Simulation summary

- clean Si(111)-2×2 with adatoms, band of the antisymmetric Si-H stretch of SiH3 bonded to Si (one mode per cell) at the reacting site after the step Si2H6(g) → Si2H5* + H* (at an adatom and the nearest rest atom (bare Si and bare Si)), computational cell 1.5 nm² in area: DFT (PBEsol) (remark: not checked against measurements; the product may have lower forms) out-of-plane IR intensity per cell 48 km/mol